DFT results

According to r2SCAN+rVV10, Ag2ZnSiTe4 (I-4, #82) has a rms displacement at 298 K (Ag, c) of 0.174 Å, a rms displacement at 298 K (Ag, perpendicular to c) of 0.175 Å, a rms displacement at 298 K (Zn, c) of 0.139 Å, a rms displacement at 298 K (Zn, perpendicular to c) of 0.142 Å, a rms displacement at 298 K (Si, c) of 0.109 Å and a rms displacement at 298 K (Si, perpendicular to c) of 0.111 Å.
At the r2SCAN level, CuAlTeS (Cc, #9) (temperature: 300 K) shows a lattice thermal conductivity (a) of 6.6 W/(m K), a lattice thermal conductivity (b) of 6.1 W/(m K) and a lattice thermal conductivity (c) of 7.6 W/(m K).